Calculated properties

formula & space group & system & method & remark & result \\
\hline
Zr2Si & I4/mcm & Zr on Si's site paired with one Si vacancy & r²SCAN & not checked against measurements & activation volume of migration along the c axis 6.6 Å^3; Vineyard attempt frequency along c 61 THz; unstable-mode frequency (magnitude) at the saddle point for diffusion along [001] 5.5 THz \\
reaction SiH* → H* + Si* on Mo/Si-terminated tetragonal MoSi2(110) & - & - & RPBE//rev-vdW-DF2 & not checked against measurements & ΔE of reaction with adsorbates at infinite separation 0.06 eV \\
gas-phase dissociation BCl(NEtMe)⁺ → B(NEtMe)⁺ + Cl & - & - & ωB97M-V//ωB97X-D3(BJ) & not checked against measurements & energy change on dissociation at 0 K 5.64 eV \\
MoO2(C2H5)F on Mo(110) & - & - & r²SCAN+rVV10//rev-vdW-DF2 & the same calculation in rev-vdW-DF2 missed its lab check; some starts fell apart, so it may be short-lived & formation energy referenced to solid Mo and gas-phase CH4, HF, H2O and H2 -2.73 eV \\
amorphous Si3N4 with one added Ru atom & - & net charge 0, mean of the cells & r²SCAN+rVV10 on r²SCAN geometries & not checked against measurements; a learned potential made the glass; the guest binds to a flaw of the glass in some cells & Em (10 Å, from lowest-energy site) 3.92 eV \\
indium monophosphide & - & O_P–N_P center, charge 0, Cs symmetry, atom: the defect's O, with 3 In as neighbours & r²SCAN & - & Einstein frequency along the stiffest axis (all other atoms fixed) 385 1/cm; Einstein wavenumber along the intermediate principal axis (all other atoms fixed) 372 1/cm; lowest principal Einstein frequency of the atom with the rest of the lattice held fixed 174 1/cm \\
NiSi2 thermal ALD (Ni(Me-amd)2/purge/SiH3CH3/purge) on the Si-terminated (111) surface of NiSi2 & - & doses: 10 Pa for 2 s then 100 Pa for 10 s, with 5 s purges, Me-amd: N,N'-dimethylacetamidinate & a mean-field microkinetic model on RPBE//rev-vdW-DF2 (worse than guessing on published processes) & this model missed its lab check; growth from the precursor alone may be false; the precursor already loosens a ligand as it lands; the model has no sink for the precursor's carbon, so any that stays limits growth; saturation is unsure, as dense layers rebuild the surface; unlimited, CVD-like growth from an endless supply of gas, off the film's composition, with solid C favoured & net GPC (Ni, 400 °C) 1.2 atoms/nm²; net GPC (Si, 400 °C) 0.00 atoms/nm² \\
amorphous HfO2 with one added Al atom & - & defect charge +3, EF at mid-gap, mean over cells (lowest-energy site in each) & HSE06 on r²SCAN geometries & not checked against measurements; a learned potential made the glass; the glass settled further in some cells & solution energy relative to a free aluminum atom -7.20 eV \\
water-induced Si–F bond rupture facilitated by HF in Si(OSiH3)3–F (a cluster mimicking fluorinated SiO2) under aqueous conditions & - & explicit solvation by 3 further H2O, 1 mol dm⁻³ etchant, by an associative mechanism & r²SCAN-D4/SMD//B3LYP-D4 & this method missed its lab check & complexation free energy at 25 °C (reactant complex minus separated reactants) 21.4 kJ/mol; ΔG of the adduct intermediate with respect to the separate reactants at 25 °C 57.7 kJ/mol; Gibbs free energy change ΔG on going from the separated reactants to the second TS (Si–F scission) at 25 °C 73.3 kJ/mol; G(product complex) − G(separated reactants) at 25 °C 38.4 kJ/mol \\
layered hexagonal polymorph of AlN (kept unbuckled) with boron on 25% of all metal sites (those of one basal plane filled before the adjacent plane is started) & - & fully relaxed Al36B12N48 supercell & r²SCAN+rVV10 & - & cell volume per cation 18.84 Å^3; lattice parameter ratio c/a 1.246 \\
amorphous indium gallium zinc oxide with an atomic ratio of In:Ga:Zn = 2:2:1 & - & In atom (bonded to 6 O; to 5 O without the defect; 2.66 Å from the defect) at interstitial H (charge -1; as a hydroxyl; nearest metals Zn at 2.6 Å, In at 2.7 Å, In at 2.8 Å, In at 3.0 Å and Ga at 3.2 Å) & LAK on r²SCAN geometries & such values missed their lab check, which had only other elements; a learned potential made the glass; metals trap two of the electrons, and in HSE06 such forms are almost never as stable as charge +1; includes a lasting rearrangement of the glass & C_Q(¹¹⁵In) -158 MHz \\
bare Ru(0001) & - & reaction Ru(chd)(CO)3 → C9H7O3Ru* + H* (by C-H scission; Ru(chd)(CO)3 = tricarbonyl(1,3-cyclohexadiene)ruthenium) at a full inhibitor layer of acetylacetone (enol) (bound by Hacac → C5H7O2* + ½ H2; 2.5 per nm²), 1.57 nm² cell, gas at 10 Pa & transition-state theory on rev-vdW-DF2//r²SCAN+rVV10 & not checked against measurements; assumes that the H is carried off; the inhibitors move aside, over an unknown barrier; with estimated vibrations & log10 of the net rate per site in s⁻¹ at 150 °C, ignoring competing reactions -12.7; log10 of the net rate per site in s⁻¹ at 250 °C, ignoring competing reactions -11.0; log10 of the net rate per site in s⁻¹ at 350 °C, ignoring competing reactions -9.9 \\
atomic F adsorbed on α-cristobalite SiO2(101) with 4.9 single silanols per nm² & - & adsorbate loading of 0.61 per nm² & r²SCAN+rVV10 & this method missed its lab check; at best metastable, as a reacted form is lower in r2SCAN+rVV10; a bond of the surface opens & energy of adsorption, negative when adsorption is favorable -1.15 eV; energy of adsorption from half an isolated F2 molecule -0.29 eV \\
the reaction CH2* → CH* + H* on Cu(111) & - & - & r²SCAN+rVV10//rev-vdW-DF2 & the same calculation in rev-vdW-DF2 missed its lab check & activation barrier relative to the adsorbed reactant 0.93 eV \\
gaseous Y(nPr)3 & - & - & PBE0-D3(BJ) & - & dipole moment 0.44 D; HOMO level -5.53 eV; calculated frontier orbital energy gap 4.98 eV; vibrational zero-point energy 718.4 kJ/mol; standard molar entropy S°_m(298 K) 525 J/(mol K); harmonic wavenumber of the most intense infrared absorption 2601 1/cm \\
gas-phase formation of Ga(SiCl3)(CH3)2 and CH4 from Ga(CH3)3 and SiHCl3 by silylation & - & - & ωB97X-D3(BJ) & - & Ga–Si internuclear separation for the new bond in the first-listed product 2.40 angstrom; Ga–Si Mayer bond order in the first product (new bond) 0.82; Hirshfeld stockholder charge on the first product's gallium atom 0.44 e; new H–C bond length in the second product 1.10 angstrom; H–C Mayer bond order in the second product (new bond) 1.00 \\